Formula  System  Theory  Remark  Defect-induced Δ(E_band − E_F) in cation plane 7 [eV]  Defect-induced Δ(E_band − E_F) in cation plane 8 [eV]
a shorted capacitor of wurtzite Al0.67Sc0.33N (0001) between Pt(111) electrodes  8 cation planes thick, ordered alloy with zigzag chains of the rarer cation, fcc Pt strained to fit the film, abrupt single-domain model, polarized from bottom to top, with one N vacancy in the layer of cation plane 2 from the bottom, one per 55 Å², neutral cell, planes counted from the interface that the polarization points away from  r2SCAN+rVV10  not checked against measurements  -0.06  -0.03
a shorted capacitor of wurtzite Al0.67Sc0.33N (0001) between Ti-ended TiN(111) electrodes  8 cation planes thick, ordered alloy with zigzag chains of the rarer cation, rock-salt TiN strained to fit the film, abrupt single-domain model, polarized from bottom to top, with one N vacancy in the outermost layer at the top interface, one per 55 Å², neutral cell, planes counted from the interface that the polarization points away from  r2SCAN+rVV10  not checked against measurements; the electrode is strained by up to 5.6%  -0.45  -0.43